compound, space group, case, functional, remark, result
La6Ga2NO, No. 139, "Ce on the La site, 1 in 18", DFT (PBEsol), -, a-axis length 7.024 Å; unit-cell parameter c 9.873 Å; average distance from the dopant site to its 2 nearest neighbors 2.397 Å; relative change in mean atomic volume -0.615 %
La5Ge2Sb, Fmmm, "neutral Sb vacancy, 32-atom cell", HSE06 hybrid DFT, -, density of states within about 0.4 eV of the Fermi energy 0.872 states/eV per atom
CaPtGe, No. 14, -, optB86b-vdW, -, density of states within about 0.4 eV of the Fermi energy 0.287 states/eV per atom
SrPt2ZnGe(100) slab, No. 119, 6.5 Å film, HISS, doubtful, density of states within about 0.2 eV of the Fermi energy 0.353 states/eV per atom
Zr2FeAl3, No. 166, "neutral antisite Zr on the Fe sublattice, 24-atom cell, from the pure elements", MACE-MPA-0 (machine-learned potential), -, ΔEf 0.78 eV
CaPt4Si2, P42/mnm, -, HSE06 hybrid DFT, -, density of states within about 0.4 eV of the Fermi energy 0.312 states/eV per atom
Ca3Mg2Ag(110) slab, No. 123, 7.9 Å film, MGGAC, -, WF 2.88 eV
Ni2AuIn4(10-11) slab, No. 166, 7.2 Å film, HSE06 hybrid DFT, doubtful: it includes the strain energy of another functional's geometry, specific surface energy 0.84 J m⁻²
CuPS, No. 62, "Te on the P site, 1 in 8", r2SCAN meta-GGA, -, a-axis length 11.15 Å; length of lattice vector b 3.738 Å; unit-cell parameter c 5.189 Å; average distance from the dopant site to its 4 nearest neighbors 2.549 Å; relative change in mean atomic volume 4.226 %
Ta2MoFe(110) slab, No. 225, 4.4 Å film, DFT (PBEsol), -, specific surface energy 2.84 J m⁻²
RbYTlInI6, No. 146, -, PET-MAD-S 1.6 (machine-learned potential), -, Voigt–Reuss–Hill shear modulus 1.71 GPa; isotropic Young's modulus in the Voigt–Reuss–Hill (VRH) scheme 4.86 GPa; second-order elastic constant C11 13.42 GPa; second-order elastic constant C12 11.95 GPa; second-order elastic constant C13 8.58 GPa; second-order elastic constant C33 9.98 GPa
La6SnSb, No. 123, -, DFT (PBEsol), -, density of states within about 0.4 eV of the Fermi energy 1.167 states/eV per atom
ScInS3, No. 36, -, HSE06+D3, -, atomic volume 23.7 A^3/atom
Zr5Ti2N7, No. 166, "W on the Ti site, 16.7% W", r2SCAN meta-GGA, -, a-axis length 3.183 Å; unit-cell parameter c 54.28 Å; average distance from the dopant site to its 6 nearest neighbors 2.214 Å; relative change in mean atomic volume 0.026 %
Ga2Al2P3Sb, No. 6, "Hg on the Ga site (next to 3 P and 1 Sb), 1 in 8", DFT-LDA, doubtful: it includes the strain energy of another functional's geometry, substitution energy E_sub 1.28 eV
Mn4Co3Ni(100) slab, No. 139, 6.0 Å film, HSE12, doubtful: it includes the strain energy of another functional's geometry, specific surface energy 1.20 J m⁻²
Cd5OS4(100) slab, No. 119, 8.1 Å film, optPBE-vdW, doubtful: it includes the strain energy of another functional's geometry, specific surface energy 0.51 J m⁻²
Pd2AsTe(11-20) slab, No. 187, 4.0 Å film, HSEsol, doubtful, density of states within about 0.2 eV of the Fermi energy 0.579 states/eV per atom
ScSe, P63/mmc, "(11-20) surface, 7.5 Å film", r2SCAN meta-GGA, -, density of states within about 0.4 eV of the Fermi energy 0.727 states/eV per atom
K2PbSnAs2, No. 156, "neutral antisite As on the Sn sublattice, 24-atom cell", r2SCAN meta-GGA, "doubtful: the moment doesn't fit the electron count, so bands are partly filled on this k-mesh", total magnetic moment per cell 0.556 μ_B; largest on-site spin moment 0.114 μ_B
1T-CrTe2, -, "neutral missing Cr atom, 27-atom cell, Cr-rich", r2SCAN meta-GGA, doubtful: it includes the strain energy of another functional's geometry, ΔEf 2.62 eV
InAl2(11-20) slab, No. 164, 4.5 Å film, DFT (PBEsol), doubtful, density of states within about 0.2 eV of the Fermi energy 0.545 states/eV per atom
ZrRh8Sb2(001) slab, No. 71, 6.1 Å film, PET-OMAD-S (machine-learned potential), -, specific surface energy 1.86 J m⁻²
beta-cristobalite SiO2, No. 122, "neutral missing Si atom, 24-atom cell", DFT-LDA, -, total magnetic moment per cell 3.999 μ_B; largest on-site spin moment 0.719 μ_B
Ti3NiGe2Si2, No. 6, "Mn on the Ni site, 1 in 4", DFT-LDA, -, density of states within about 0.4 eV of the Fermi energy 0.642 states/eV per atom; spin polarization around the Fermi energy 0.75 %; total magnetic moment per cell 2.303 μ_B; largest on-site spin moment 2.409 μ_B
BaCuSi2O6, No. 139, "neutral antisite Cu on the Si sublattice, 40-atom cell", HSE06 hybrid DFT, -, theoretical electronic gap between occupied and empty levels 1.495 eV; total magnetic moment per cell 3 μ_B; largest on-site spin moment 0.781 μ_B
ZrPd2Cu, Pmmn, "(100) surface, 4.6 Å film", r2SCAN+SOC, -, WF 4.52 eV
Ru3Ir2Co, No. 164, "Pt on the Ir site, 5.56% Pt", DFT (PBEsol), -, density of states within about 0.4 eV of the Fermi energy 1.081 states/eV per atom; spin polarization around the Fermi energy -4.51 %; largest on-site spin moment 1.279 μ_B
Zr4NiBi2(101) slab, No. 140, 4.6 Å film, MACE-MPA-0 (machine-learned potential), -, specific surface energy 1.18 J m⁻²
ZrCoSi, P4/nmm, "(100) surface, 13.0 Å film", DFT-LDA, doubtful: it includes the strain energy of another functional's geometry, specific surface energy 2.57 J m⁻²
SrSbS2I(010) slab, No. 11, 7.9 Å film, HSE06 hybrid DFT, -, E_vac − E_CBM 2.81 eV
ordered Hf0.5Zr0.5Ag, -, "thin (110)-oriented layer, about 7 Å thick", r2SCAN meta-GGA, -, density of states within about 0.2 eV of the Fermi energy 0.811 states/eV per atom